Simulation summary

* CaAg2Zn9 (R-3m): r2SCAN meta-GGA bulk resistivity times mean free path along the axis where the product is largest 26.2 ×10⁻¹⁶ Ω m²
* MoCo3Al2 (P4/mmm): r2SCAN meta-GGA bulk resistivity times mean free path along the axis where the product is largest 23.0 ×10⁻¹⁶ Ω m²
* LiGdSi2 (Pnma): r2SCAN meta-GGA bulk resistivity times mean free path along the axis where the product is largest 71.2 ×10⁻¹⁶ Ω m², transport spin polarisation 32 %
* TiMo7 (P4/mmm): r2SCAN meta-GGA bulk resistivity times mean free path along the axis where the product is largest 9.03 ×10⁻¹⁶ Ω m²
* CaPd2As (Pnma): r2SCAN meta-GGA bulk resistivity times mean free path along the axis where the product is largest 48.9 ×10⁻¹⁶ Ω m²
* LaY4Al2 (R-3m): r2SCAN meta-GGA bulk resistivity times mean free path along the axis where the product is largest 36.6 ×10⁻¹⁶ Ω m²
* Sr8AgZn2 (Cm): r2SCAN meta-GGA bulk resistivity times mean free path along the axis where the product is largest 63.5 ×10⁻¹⁶ Ω m², transport spin polarisation 7 %
* In2Ga3 (R-3m): r2SCAN meta-GGA bulk resistivity times mean free path along the axis where the product is largest 11.3 ×10⁻¹⁶ Ω m²
* Hf5Ru4Ag (P4/mmm): r2SCAN meta-GGA bulk resistivity times mean free path along the axis where the product is largest 41.5 ×10⁻¹⁶ Ω m²
* Ca6In5Al (Cmmm): r2SCAN meta-GGA bulk resistivity times mean free path along the axis where the product is largest 14.7 ×10⁻¹⁶ Ω m²
* YNiSiC (P4/nmm): r2SCAN meta-GGA bulk resistivity times mean free path along the axis where the product is largest 19.4 ×10⁻¹⁶ Ω m²
* ZrPt2Zn (Pmmn): r2SCAN meta-GGA bulk resistivity times mean free path along the axis where the product is largest 22.4 ×10⁻¹⁶ Ω m²
* V3W2Mo (Cmmm): r2SCAN meta-GGA bulk resistivity times mean free path along the axis where the product is largest 7.97 ×10⁻¹⁶ Ω m²
* YAu3Zn2 (P6_3/mmc): r2SCAN meta-GGA bulk resistivity times mean free path along the axis where the product is largest 13.3 ×10⁻¹⁶ Ω m²
* La2YSnC (P4/mmm): r2SCAN meta-GGA bulk resistivity times mean free path along the axis where the product is largest 24.8 ×10⁻¹⁶ Ω m²
* Co4PdGa5 (P4/mmm): r2SCAN meta-GGA bulk resistivity times mean free path along the axis where the product is largest 57.5 ×10⁻¹⁶ Ω m²